MnCuIn2S4 in I-42m, tetragonal, Tl_In, substitution level 1/8 by rMS-RPBEl (remark: doubtful: the cells may differ in a second way, such as a distortion that only some of them made, so their differences needn't come from the stated change) → electronic density of states near the Fermi level (within about 0.4 eV) 0.204 states/eV per atom, spin polarization near the Fermi level -31.85 %, net spin magnetization integrated over the cell 19.03 Bohr magnetons
ZnRh4La2Ge3 in P-4m2, tetragonal, neutral V_La, 30-atom simulation cell by r2SCAN → electronic density of states near the Fermi level (within about 0.4 eV) 0.530 states/eV per atom
beta-TiAl2O5, Cr_Al, doped with 8.33% chromium by PBEsol → net spin magnetization integrated over the cell 3 Bohr magnetons, maximum site-projected spin moment 2.342 Bohr magnetons
Cd3Zn2S5 in C2, (100) surface, 17.9 Å film by r2SCAN → specific surface energy 0.90 J m⁻²